Calculations on the (011) face of barium dysprosium nickel oxide BaDy2NiO5 in #71 (terminated by a half layer of Ba, with O beneath, from the bulk band edges) with HSE06 (remark: 4f levels left out) yield a conduction band minimum below the vacuum level of -0.07 eV.
Calculations on Al4Sb3As(100) in #215 (terminated by a half layer of Sb, with 2 Al beneath, from the bulk band edges) with r²SCAN+rVV10 yield a conduction band minimum below the vacuum level of 4.15 eV.
With r²SCAN+rVV10, we obtain for the (10-12) surface of Ba2CaTe3 in P-3m1 (ending in Ba2CaTe3 over Ba2CaTe3, from the bulk band edges) an ionization potential of 4.56 eV.
With DD-RSH-CAM, we obtain for the point defect In_{Cd} in magnesium cadmium oxide MgCd3O4 in #215 an E(+1/0) - E_VBM of 2.74 eV and an E_CBM - E(+1/0) of 0.03 eV.